DFT results

crystal & space group & theory & shear modulus G [GPa] & Young's modulus of elasticity [GPa] \\
\hline
Ni₁₀Co₇Fe₆Si₇O₄₀ & P1 & r2SCAN meta-GGA & 83 & 218 \\